optB88-vdW//r²SCAN+rVV10 predicts that the reaction Ru(PhEt)(Et-chd) → Ru(Et-chd)* + PhEt* (Ru(PhEt)(Et-chd) = (1-ethyl-1,4-cyclohexadiene)(ethylbenzene)ruthenium) on bare Cu(111) surface (1.48 nm² periodic slab model) (remark: r2SCAN+rVV10 missed its lab check on barriers; the saddle may be that of another motion) has an activation barrier (from the adsorbed state) of 0.78 eV and a transition-state energy (relative to the separated reactants) of -0.33 eV.
transition-state theory on r²SCAN+rVV10 gives the reaction O-H* + Ru(EtCp)2 → O-Ru(EtCp)* + EtCpH (Ru(EtCp)2 = bis(ethylcyclopentadienyl)ruthenium) at a full inhibitor layer of (dimethylamino)trimethylsilane (bound by SiMe3(NMe2) + H* → SiC3H9* + C2H7N; 3.1 per nm²) on surface-hydroxylated (-111)-oriented monoclinic HfO2 carrying 2.3 terminally bound and 2.3 bridged OH per nm² (in-plane cell area 1.31 nm², pressure of the gas 10 Pa) (remark: not checked against measurements; crowded by its periodic images; from a constrained structure, not a true saddle; the final products' energy is unknown; with estimated vibrations) a log10 of the net rate per site in s⁻¹, ignoring competing reactions (150 °C) of -66.9, a log10 of the net rate per site in s⁻¹, ignoring competing reactions (250 °C) of -54.3 and a log10 of the net rate per site in s⁻¹, ignoring competing reactions (350 °C) of -45.8.
rev-vdW-DF2//r²SCAN+rVV10 gives Mo(CO)6 adsorbed on a full inhibitor layer of iodoethane (bound by EtI → C2H5* + I*; 1.7 per nm²) on clean TiN(100) surface (1.78 nm² periodic slab model) (remark: not checked against measurements; its electronic state is in doubt) a molecular adsorption energy (negative if bound) of -1.05 eV.
r²SCAN+rVV10 gives the reaction Hf(NMe2)4 → C8H23HfN4* + H* (by C-H scission; Hf(NMe2)4 = tetrakis(dimethylamido)hafnium) at a full inhibitor layer of aniline (bound by aniline → C6H6N* + ½ H2; 3.0 per nm²) on bare Rh(111) surface (0.99 nm² periodic slab model) (remark: not checked against measurements; r2SCAN+rVV10's magnetism here may be an artefact) a transition-state energy (relative to the separated reactants) of -0.04 eV, an activation barrier (from the adsorbed state) of 1.08 eV and a shift of the transition-state energy by the inhibitor (inhibited less uninhibited surface, each at its best site) of 3.60 eV.
r²SCAN+rVV10 predicts that H2 adsorbed on β-Si3N4(0001) with 6.0 OH and 6.0 NH per nm², carrying the product of O-H* + Mo(C6H6)2 → O-Mo(C6H6)(C6H6·H)* (1.50 nm² cell) (remark: the slab has a lower form) has a change in the cell's dipole moment on adsorption (positive if its positive end points outward) of 0.00 e Å, a zero-point correction to the adsorption energy of 0.06 eV and a harmonic entropy of adsorption (250 °C, 1 bar) of -73 J/(mol K).
transition-state theory on r²SCAN+rVV10 gives the reaction RuO4 → RuO4 (which only trades O with the surface, and is left with no bond to it) on α-cristobalite SiO2(101) with 4.9 Cl per nm² (1.63 nm² cell, gas at 10 Pa) (remark: this method missed its lab check on sticking probabilities; with estimated vibrations) a log10 of the prefactor of the reaction from the adsorbed state in s⁻¹ (250 °C) of 11.3 and a log10 of the rate constant of the reaction from the adsorbed state in s⁻¹ (250 °C) of -14.8.
transition-state theory on HSE06-D3(BJ)//r²SCAN+rVV10 predicts that H2 adsorbed on Si(100)-(2×1), with one H on each dimer atom, carrying the product of Mo(MeCp)(CO)2(NO) → Mo(MeCp)(CO)(NO)* + CO (1.18 nm² cell, gas at 10 Pa) (remark: not checked against measurements) has a log10 of the equilibrium fractional coverage by the intact molecule, ignoring reactions (250 °C) of -6.8.
transition-state theory on r²SCAN+rVV10 predicts that the reaction MoOCl4 → MoOCl3* + Cl* at a full inhibitor layer of butanethiol (bound by BuSH → C4H9S* + ½ H2; 6.1 per nm²) on bare W(110) (1.48 nm² cell, gas at 10 Pa) (remark: not checked against measurements; each molecule is taken to wait as the bound ion; from a constrained structure, not a true saddle; the adsorbed precursor is ionized, so this holds only at about one per cell; the inhibitors move aside, over an unknown barrier; the product can fall back, so it assumes a further step that takes 1 s; the top may be a constrained point on the way into the layer; with estimated vibrations) has a log10 of the net rate per site in s⁻¹, ignoring competing reactions (250 °C) of -10.6, a log10 of the net rate per site in s⁻¹, ignoring competing reactions (400 °C) of -5.9 and a log10 of the net rate per site in s⁻¹, ignoring competing reactions (550 °C) of -6.6.
r²SCAN+rVV10 predicts that the reaction Ru(PhEt)(Et-chd) → Ru(PhEt)* + Et-chd (Ru(PhEt)(Et-chd) = (1-ethyl-1,4-cyclohexadiene)(ethylbenzene)ruthenium) on Al2O3 (amorphous, bare surface) (1.11 nm² periodic slab model) (remark: one patch of a glass that a learned potential made) has a desorption energy of the gaseous product of 0.93 eV.
r²SCAN+rVV10 gives the reaction Ru(tmm)(CO)3 → C7H5O3Ru* + H* (by C-H scission, and then H2O leaves to the gas; Ru(tmm)(CO)3 = tricarbonyl(trimethylenemethane)ruthenium) at a full inhibitor layer of 3-hexyne (bound by hexyne + H* → C6H11*; 2.8 per nm²) on wurtzite CoO(0001) with 5.7 bridging OH per nm² (a model of cobalt's native oxide) (1.40 nm² cell) (remark: an unconfirmed saddle) a Bader charge of the reacting Co atom at the transition state of 1.23 e, a Bader charge of the reacting O atom at the transition state of -1.22 e, a Bader charge of the reacting C atom at the transition state of -0.45 e and a Bader charge of the reacting H atom at the transition state of 0.45 e.
transition-state theory on rev-vdW-DF2//r²SCAN+rVV10 gives the reaction Hf(NMe2)4 → HfC6H18N3* + C2H5N* + H* (in which further bonds part too; Hf(NMe2)4 = tetrakis(dimethylamido)hafnium) on bare Ta(110) (1.23 nm² cell, gas at 10 Pa) (remark: this method missed its lab check on sticking probabilities; with estimated vibrations) a log10 of the rate constant of the reaction from the adsorbed state in s⁻¹ (250 °C) of 7.7.
transition-state theory on r²SCAN+rVV10 predicts that the reaction O-H* + Ru(EtCp)2 → O-Ru(EtCp)* + EtCpH (Ru(EtCp)2 = bis(ethylcyclopentadienyl)ruthenium) at a full inhibitor layer of acetylacetone (enol) (bound by Hacac + OH* → C5H7O2* + H2O; 2.5 per nm²) on model ruthenium native oxide, disordered RuO2 on Ru(0001), OH density 3.8 per nm² (in-plane cell area 1.57 nm², pressure of the gas 10 Pa) (remark: not checked against measurements; one patch of a glass that a learned potential made; with estimated vibrations) has a log10 of the net rate per site in s⁻¹, ignoring competing reactions (150 °C) of -30.7, a log10 of the net rate per site in s⁻¹, ignoring competing reactions (250 °C) of -24.5 and a log10 of the net rate per site in s⁻¹, ignoring competing reactions (350 °C) of -20.8.
optB88-vdW//r²SCAN+rVV10 predicts that the reaction O-[C6H11]* + MoO2Cl2 → O-MoOCl2(O[C6H11])* at a full inhibitor layer of 3-hexyne (bound by hexyne + H* → C6H11*; 2.7 per nm²) on native oxide of tungsten, modeled as amorphous WO3 with 4.1 OH per nm² (1.46 nm² periodic slab model) (remark: not checked against measurements; a surface atom is drawn up, over an unknown barrier; one patch of a glass that a learned potential made) has a reaction energy (from the separated reactants to the adsorbed products) of 0.58 eV.
transition-state theory on optB88-vdW//r²SCAN+rVV10 gives MoCl5 adsorbed on a full inhibitor layer of 3-hexyne (bound by hexyne → C6H9* + ½ H2; 3.2 per nm²) on bare cubic TaN(100), distorted (1.54 nm² cell, gas at 10 Pa) (remark: not checked against measurements; each molecule is taken to wait as the bound ion; its electronic state is in doubt; the adsorbed precursor is ionized, so this holds only at about one per cell; the ideal slab's distortion is peculiar to this cell; with estimated vibrations) a log10 of the equilibrium fractional coverage by the intact molecule, ignoring reactions (400 °C) of -1.1.
r²SCAN+rVV10 predicts that the reaction MoO2Cl2 → MoO2Cl* + Cl* at a full inhibitor layer of butylphosphonic acid (bound by BuPO3H2 → PC4H10O3* + ½ H2; 4.8 per nm²) on bare Pt(111) surface (1.67 nm² periodic slab model) (remark: not checked against measurements; from a constrained structure, not a true saddle; the top may be a constrained point on the way into the layer) has a transition-state energy (relative to the separated reactants) of 0.51 eV and a shift of the transition-state energy by the inhibitor (inhibited less uninhibited surface, each at its best site) of 2.11 eV.
transition-state theory on optB88-vdW//r²SCAN+rVV10 predicts that the reaction O-H* + MoO2(acac)2 → O-MoO(OH)(acac)2* (MoO2(acac)2 = bis(acetylacetonato)dioxomolybdenum) on hydroxylated monoclinic ZrO2(-111), with 4.5 bridging OH per nm² (1.33 nm² cell, gas at 10 Pa) (remark: r2SCAN+rVV10 missed its lab check on sticking probabilities; crowded by its periodic images; includes a rearrangement of the surface; other bonds change too; the product can fall back, so it assumes a further step that takes 1 s; with estimated vibrations) has a log10 of the net rate per site in s⁻¹, ignoring competing reactions (150 °C) of -2.5, a log10 of the net rate per site in s⁻¹, ignoring competing reactions (250 °C) of -0.3, a log10 of the net rate per site in s⁻¹, ignoring competing reactions (350 °C) of -1.8 and a log10 of the net rate per site in s⁻¹, ignoring competing reactions (450 °C) of -4.0.